First-principles data

[r2SCAN+rVV10] ScGeSe3 [Cmc2_1, No. 36]: formation enthalpy = -1.03 eV/atom
[DFT-r2SCAN] Y4SbTe3 [Cmmm, No. 65]: formation enthalpy = -1.52 eV/atom
[optB86b-vdW] CdI2-type hafnium diselenide: formation enthalpy = -1.34 eV/atom
[revTPSS] Ni7PtSi8 [P-1, No. 2]: formation enthalpy = -0.59 eV/atom
[DFT-r2SCAN] CaMn2P2 [I4/mmm]: formation enthalpy = -0.92 eV/atom
[DFT-r2SCAN] alpha-germanium telluride: formation enthalpy = -0.03 eV/atom [lab value: formation enthalpy = -7.8 kcal/mol (298 K)]
[DFT-r2SCAN] InNbO3 [R3m]: formation enthalpy = -2.18 eV/atom
[r2SCAN+rVV10] La5RhBi2 [Pnma, No. 62]: formation enthalpy = -0.92 eV/atom
[r2SCAN+D4] Y2Se3 [R-3m]: formation enthalpy = -2.12 eV/atom
[DFT-r2SCAN] Cd8Te7S [F-43m, No. 216]: formation enthalpy = -0.58 eV/atom
[DFT-r2SCAN] C15 ZrW2: formation enthalpy = -0.14 eV/atom
[DFT-r2SCAN] BaY15Pt16P16 [Fmm2, No. 42]: formation enthalpy = -1.48 eV/atom
[DFT-r2SCAN] Ni5IrGa2 [Pbam, No. 55]: formation enthalpy = -0.25 eV/atom
[r2SCAN+rVV10] CaLaMg [P4/nmm, No. 129]: formation enthalpy = -0.05 eV/atom
[DFT-HSE06] SrPt7(SO4)8 [P-1, No. 2]: formation enthalpy = -1.11 eV/atom
[DFT-r2SCAN] thallium bismuth telluride [R-3m, No. 166]: formation enthalpy = -0.36 eV/atom